## scheelite-type zirconium silicate
r2SCAN results
ρ_calc: 5.17 g/cm3
formation energy ΔEcp relative to the most competing phases: 71 meV per atom
observed: density = 5.16 g/cm³ (reidite, scheelite type)

## Ag4AlCd4Ga3Se6Te6 (P2)
r2SCAN results
ρ_calc: 5.63 g/cm3
formation energy ΔEcp relative to the most competing phases: 23 meV per atom
cohesive energy (E_coh): 2.89 eV per atom